crystal & space group & case & method & ΔHf [eV atom⁻¹] \\
\hline
FeCoSb2PS & Pm & (1,1) superlattice & DFT-LDA & -0.4 \\